Simulation summary

crystal  symmetry  system  functional  result
Ti4Nb3N7  C2/m, No. 12  -  HSE  near-Fermi-level density of states (DOS, window half-width ≈ 0.4 eV) 0.288 states/eV per atom
TaPd2  Immm, No. 71  Na_Ta, on 1 of 9 sublattice sites  GGA-PBEsol  near-Fermi-level density of states (DOS, window half-width ≈ 0.4 eV) 0.589 states/eV per atom
Pt2CuZn  P4/mmm, No. 123  Li_Cu, on 1 of 8 sublattice sites  HISS  near-Fermi-level density of states (DOS, window half-width ≈ 0.4 eV) 0.253 states/eV per atom
Y8FeSb3TeSe3  C2/m, No. 12  -  r²SCAN  near-Fermi-level density of states (DOS, window half-width ≈ 0.4 eV) 0.497 states/eV per atom; ΔE_mix vs. R-3m Y8FeSb3Te4 and R-3m Y8FeSb3Se4 22.35 meV/atom